DFT results

crystal & symmetry & method & result \\
\hline
Tl2Mg3Cl8 & C2/m & r2SCAN shifted to the HSE06 gap + spin-orbit coupling & direct absorption onset at α = 1 μm⁻¹ 5.02 eV; calculated absorption onset relative to the band gap 0.18 eV; direct absorption onset at α = 10 μm⁻¹ 5.16 eV; α at 589 nm (direct transitions only) 0.00 per μm; ideal PCE at 0.5 μm absorber thickness (direct transitions only) 0.0 % \\
Cu2InSe3 & Cc, monoclinic & r²SCAN & elastic tensor component C44 16.1 GPa; elastic tensor component C55 18.4 GPa; elastic tensor component C66 24.5 GPa; elastic tensor component C15 9.1 GPa; elastic tensor component C25 -8.8 GPa; elastic tensor component C35 0.4 GPa \\
YMoN3 & Ama2 & r²SCAN & conduction-band effective mass 0.87 m_0 \\
LiPuO2 & P2_1/c, monoclinic & r2SCAN+U & net magnetization 0.00 μB/atom \\